Calculations on Pd₃NiY₂Ge₄ (P4̄m2) with r²SCAN yield a volume of 17.8 Å³ per atom. With r2SCAN+rVV10, we obtain for Mo2TeSe3 (P3m1) an electrons per atom (filled shells, Mo 4d) of 5.3, a band centre from the valence band top (filled shells, Mo 4d) of -2.90 eV, an electrons per atom (filled shells, Te 5s) of 1.8, a band centre from the valence band top (filled shells, Te 5s) of -11.53 eV, an electrons per atom (filled shells, Te 5p) of 4.0 and a band centre from the valence band top (filled shells, Te 5p) of -3.40 eV.